Calculated properties

At the DFT (PBEsol) level, niobium tungsten cobalt silicide (Nb3WCo2Si4) (C2) shows an energy of formation of -0.67 eV per atom.